Computed values

| Compound | Symmetry | System | Functional | Remark | Result |
|---|---|---|---|---|---|
| K$_2$Pd$_2$Sn(0001) slab | P-3m1 | - | the study of adsorption in HSE06 (starting from r²SCAN's structures) | - | adsorption energy E$_{ads}$ of H at the HSE06 level -0.15 eV; CO adsorption energy (HSE06) -0.664 eV; HSE06 adsorption energy of H relative to that of CO 0.52 eV |
| ilmenite-type CuVO3 | R-3 | (0001) surface | the study of adsorption in HSE06 (starting from r²SCAN's structures) | - | adsorption energy E$_{ads}$ of H at the HSE06 level -0.83 eV |
| ZnBeO$_2$(110) slab | I-42d | - | the study of adsorption in HSE06 (starting from r²SCAN's structures) | - | adsorption energy E$_{ads}$ of H at the HSE06 level 0.82 eV |
| Zr3O | R-3c | (11-23) surface | the study of adsorption in HSE06 (starting from r²SCAN's structures) | - | adsorption energy E$_{ads}$ of H at the HSE06 level -1.43 eV |
| ordered Hf$_{0.5}$Zr$_{0.5}$N(10-14) slab | R-3m | - | the study of adsorption in HSE06 (starting from r²SCAN's structures) | - | adsorption energy E$_{ads}$ of H at the HSE06 level -0.37 eV; adsorption energy E$_{ads}$ of S at the HSE06 level -1.47 eV; difference in adsorption energies (H minus S) at the HSE06 level 1.11 eV |
| orthorhombic GdCrO$_3$(100) slab | - | - | the study of adsorption in HSE06 (starting from r²SCAN's structures) | - | adsorption energy E$_{ads}$ of H at the HSE06 level -0.46 eV |
| MAX-phase Zr$_2$GaC(0001) slab | - | - | the study of adsorption in HSE06 (starting from r²SCAN's structures) | - | adsorption energy E$_{ads}$ of H at the HSE06 level -1.589 eV |
| Ti$_5$In$_2$Sb(110) slab | I4/mcm | - | the study of adsorption in HSE06 (starting from r²SCAN's structures) | - | adsorption energy E$_{ads}$ of H at the HSE06 level -0.727 eV |
| Y$_3$MoO$_6$(0001) slab | R-3 | - | the study of adsorption in HSE06 (starting from r²SCAN's structures) | - | adsorption energy E$_{ads}$ of H at the HSE06 level -0.87 eV |
| CaIrGa3 | Pm-3m | (110) surface | the study of adsorption in HSE06 (starting from r²SCAN's structures) | on one of two sides that nearly tie | adsorption energy E$_{ads}$ of H at the HSE06 level -0.63 eV; difference in adsorption energies (H minus S) at the HSE06 level 1.33 eV |
| La$_5$Cu$_6$(010) slab | Cmmm | - | the study of adsorption in HSE06 (starting from r²SCAN's structures) | on one of two sides that nearly tie | adsorption energy E$_{ads}$ of H at the HSE06 level -0.648 eV |
| TiNb$_4$C$_4$(001) slab | I4/m | - | the study of adsorption in HSE06 (starting from r²SCAN's structures) | - | adsorption energy E$_{ads}$ of H at the HSE06 level -0.817 eV |